Calculated properties

Q: What does r2SCAN on r2SCAN+rVV10 geometries give for the reaction Ga-O + H2O → Ga-OH + H-O of one molecule with one Ga-O bond in non-crystalline InGaZnO$_{4}$ (search over bonds of this kind, lowest result) (remark: barely checked against measurements; a learned potential made the glass; probably about 0.2 eV too low, to judge by coupled cluster on molecules; the search is unsure in glasses with a metal; the molecule may have easier ways to react; a higher saddle may lie on the way)?
A: The transition-state energy relative to the gas-phase molecule and pristine glass is -0.06 eV.

Task: estimate the rev-vdW-DF2//r2SCAN+rVV10 result for the reaction Mg-O-H* + AlMe3 → Mg-O-AlMe2* + CH4 (next cycle's ligand exchange; following O-H* + MgCp2 → O-Mg(C5H5)* + CpH and then O-Mg(C5H5)* + H2O → O-Mg(OH)* + CpH; the grafted Mg is bonded to two O and one OH of the surface) on hydroxylated α-cristobalite SiO$_{2}$(101) (single silanols, 4.9 OH/nm²) (slab area 1.63 nm² per cell) (remark: r2SCAN+rVV10 missed its lab check on barriers; the reference surface relaxed to a lower form; the starting fragment isn't quite the equation's; the surface rearranged as it relaxed).
Answer: transition-state energy relative to the separated reactants -0.22 eV and ΔE‡_rev (adsorbed products → TS) 1.28 eV

Task: estimate the rev-vdW-DF2//r2SCAN+rVV10 result for the etch step (*N)2(*NH)SiF + Cl(g) → (*N)2SiClF + *NH• (Cl• breaking the Si-N back bond (to *NH), from the Si side) on β-Si$_{3}$N$_{4}$(0001) surface terminated with 6.0 F and 6.0 NH per nm² (1.50 nm^2 surface supercell) (remark: r2SCAN+rVV10 missed its lab check on barriers; a higher saddle may lie on the way; a lower path may exist; any barrier to the etchant's arrival is left out; semilocal DFT tends to lower or remove radicals' barriers; the saddle covers only a later part of the step; the saddle may be that of another motion; without the halogen atom's spin-orbit coupling).
Answer: transition-state energy relative to the separated reactants 3.52 eV

Task: estimate the r2SCAN+rVV10 result for the etch step (*Si)2(*SiH)Si(NH2) + HCl(g) → (*Si)2SiCl(NH2) + *SiH2 (HCl breaking the Si-Si dimer bond) on Si(100)-(2×1), with one NH2 and one H on each dimer, and every NH2 on the same side of the row (1.18 nm² cell) (remark: this method missed its lab check on barriers; a higher saddle may lie on the way).
Answer: transition-state energy relative to the separated reactants 0.54 eV and reverse barrier 1.64 eV

Q: What does r2SCAN on r2SCAN+rVV10 geometries give for the reaction Si-CH3 + HBr → Si-Br + CH4 of one molecule with one Si-CH3 bond in hydrogenated amorphous silicon carbide (SiC:H) with 42% H (modelled as Si40C44H60) (at one 1.86 Å bond picked as typical, with the attacked Si bonded to 4 C, and the leaving C to 3 H and 1 Si at angles of 107°, 113° and 114° to the bond) (remark: barely checked against measurements; the glass is a bond-switching model; probably about 0.2 eV too low, to judge by coupled cluster on molecules; the highest of 2 saddles)?
A: The transition-state energy relative to the gas-phase molecule and pristine glass is 2.00 eV and the activation barrier ΔE‡ referenced to the molecule's most stable precursor state at the bond is 1.57 eV.

Task: estimate the PBE0-D3(BJ) on r2SCAN+rVV10 geometries result for the reaction As-As + HF → As-F + H-As of one molecule with one As-As bond in non-crystalline As$_{2}$Se$_{3}$ (one 2.51 Å bond taken as representative, with the attacked As bonded to 2 Se and 1 As and the leaving As bonded to 2 Se and 1 As at angles of 94° and 101° to the bond) (remark: barely checked against measurements; a learned potential made the glass; probably about 0.2 eV too low, to judge by coupled cluster on molecules; the highest of 3 saddles; a higher saddle may lie on the way).
Answer: transition-state energy relative to the gas-phase molecule and pristine glass 1.68 eV and activation barrier ΔE‡ referenced to the molecule's most stable precursor state at the bond 1.87 eV

Q: What does rev-vdW-DF2 on r2SCAN+rVV10 geometries give for the reaction Ti-O + CH3OH → Ti-OCH3 + H-O of one molecule with one Ti-O bond in non-crystalline TiO$_{2}$ (breaking one 2.08 Å bond, chosen for its low saddle-point energy, between an attacked Ti with 5 O ligands and a leaving O linking 2 Ti at an angle of 143°) (remark: barely checked against measurements; a learned potential made the glass; other bonds change too; probably about 0.2 eV too low, to judge by coupled cluster on molecules; the search is unsure in glasses with a metal; the attacked bond doesn't fully break)?
A: The transition-state energy relative to the gas-phase molecule and pristine glass is 0.31 eV and the activation barrier ΔE‡ referenced to the molecule's most stable precursor state at the bond is 0.19 eV.

Q: What does r2SCAN on r2SCAN+rVV10 geometries give for the reaction Ca-O + H2 → Ca-H + H-O of one molecule with one Ca-O bond in amorphous CaMgSi2O6 (lowest found in a search over such bonds) (remark: barely checked against measurements; a learned potential made the glass; probably about 0.2 eV too low, to judge by coupled cluster on molecules; the search is unsure in glasses with a metal; the attacked bond doesn't fully break)?
A: The transition-state energy relative to the gas-phase molecule and pristine glass is 1.01 eV.